DFT results

formula & space group & method & volume [Å³ per atom] \\
\hline
BiAgF$_{4}$ & I4$_{1}$/amd & PET-MAD-S 1.6 (machine-learned potential) & 15 \\